Calculated properties

NiRuZnGa [Pmmm] by r²SCAN => σ_abs/V for a small spherical nanoparticle in water at λ = 400–700 nm 17 μm²/μm³, σ_abs/V for a small spherical nanoparticle in water at λ = 700–1350 nm 6.0 μm²/μm³
TiTa4Fe5 [P4/mmm] by r²SCAN => σ_abs/V for a small spherical nanoparticle in water at λ = 400–700 nm 10 μm²/μm³, σ_abs/V for a small spherical nanoparticle in water at λ = 700–1350 nm 4.8 μm²/μm³